First-principles data

| crystal | symmetry | case | theory | result |
|---|---|---|---|---|
| H2PdRb2 (001) surface | I4/mmm, #139 | 12.7 Å film | r2SCAN+rVV10+SOC | IP 1.87 eV |
| GeBiTe3 | P21/m | - | rVV10 | heat of formation -0.11 eV per atom |